DFT results

We ran r²SCAN+rVV10 on Sc2Ni2Sn in P4/mbm and found that its theoretical VBM–CBM gap is 0.00 eV.

We ran optB86b-vdW on 2H-LiNbSe2 in P63/mmc and found that its mean atomic volume is 18.0 Å3/atom.